Within rev-vdW-DF2, the formation of MoI* and NH* from Mo(NH)I* on the Mo/N-terminated (001) facet of β-phase Mo2N (remark: a lower path, on which other bonds change too, may exist) is found to have a breaking Mo-N bond distance at the TS of 2.61 Å, a ν‡ (magnitude of the imaginary frequency, fixed slab) of 95 cm-1, a net Bader charge on the adsorbate in the activated complex of -0.83 e and a ΔE_ZPE‡ for the forward reaction of -0.01 eV.